First-principles data

BaSrTi2O6 (Pmm2)
functional: rigid-ion Morse (force field)
remark: doubtful
atomic volume: 12.4 A^3/atom

SnH₃BCl₅NSi (P2₁/m)
functional: MACE-MPA-0+D3(BJ) (machine-learned potential)
atomic volume: 21.6 A^3/atom